[rev-vdW-DF2] Se1 Te2 (#160), external pressure of 1 GPa: calculated direct gap Eg,dir = 0.593 eV
[PBEsol] HgZn3S2Te2 (P3m1): modulus of rigidity (Hill average) = 20.19 GPa, E_VRH = 53.93 GPa, elastic stiffness coefficient c11 = 79.31 GPa, elastic stiffness coefficient c12 = 40.61 GPa, elastic stiffness coefficient c13 = 36.10 GPa, elastic stiffness coefficient c33 = 112.0 GPa
[TM] C1 Cl2 Ti2 (#164): density of states within about 0.2 eV of the Fermi energy = 0.330 states/eV per atom
[HSE06] lutetium(III) selenide (Lu₂Se₃) (#11): calculated band gap = 1.56 eV
[PBEsol+DMFT] MnPtO4 (P-1): largest lasting magnetic moment of any d shell in the paramagnetic regime = 3.032 Bohr magnetons, largest instantaneous d-shell magnetic moment = 3.220 Bohr magnetons
[SOGGA] Br3 Cd1 Cl3 Rb1 Sb1 (#1): E_f = -1.15 eV/atom
[r2SCAN] C54-titanium disilicide, (001) plane strained biaxially by -2.4%: density of states within about 0.2 eV of the Fermi energy = 0.341 states/eV per atom, strain energy Es = 18.61 meV per atom, average in-plane normal stress (+ tensile, − compressive) = -9.562 GPa
[PET-OMat-S (machine-learned potential)] B3 In1 P2 Sb2 (#115): modulus of rigidity (Hill average) = 61.76 GPa, E_VRH = 151.2 GPa, elastic stiffness coefficient c11 = 175.7 GPa, elastic stiffness coefficient c12 = 28.77 GPa, elastic stiffness coefficient c13 = 61.19 GPa, elastic stiffness coefficient c33 = 172.1 GPa